Simulation summary

DFT-HSE06 run on zinc-blende SiGe (F-43m), interstitial carbon atom (C_{i}), an ordered alloy, charge +1, spin 1/2, about C2v symmetry, nucleus: Ge with 1 C at 1.88 Å and 2 Si at 2.33 Å, 1.88 Å from the atom with the most spin (remark: sensitive to the k-mesh; rough, as it's sensitive to the k-mesh; the isotropic part lacks core polarization) finished: ⁷³Ge hyperfine principal value A1 (ordered by increasing magnitude) = 13.6 MHz, germanium-73 hyperfine tensor eigenvalue with the middle absolute value = 13.9 MHz, principal component of A(⁷³Ge) with the largest absolute value = 14.9 MHz